Computed values

[r2SCAN+U] BaMoO3 (space group C2221): electron effective mass along [010] = 8.5 m_e, electron effective mass me* along the c direction = 12 m_e
[r2SCAN+rVV10] Tb4OsCl4 (space group C2/c, no. 15): conduction-band effective mass at 4° from the normal to the (001) plane = 1.2 m_e, electron mass 4° off the a-axis = 4.6 m_e, electron effective mass along [010] = 8.9 m_e
[r2SCAN+rVV10] Rb2PuBr6 (space group P4/mnc, no. 128): mn* parallel to the (001) plane = 21 m_e, electron effective mass me* along the c direction = 12 m_e
[r2SCAN] CsBaSiO3(OH) (space group P21, no. 4): electron effective mass along [010] = 0.49 m_e, effective mass of electrons in the [10−1] direction = 0.49 m_e, effective mass of electrons at an angle of 6° to [101] = 0.56 m_e